First-principles data

| formula | symmetry | functional | density of states within about 0.4 eV of the Fermi level [states/eV per atom] | spin polarisation near the Fermi level [%] | largest spin moment on one atom [μB] |
|---|---|---|---|---|---|
| FeCoPt<sub>2</sub>Ni<sub>3</sub> | P2/m, monoclinic | r2SCAN | 0.889 | -65.67 | 3.116 |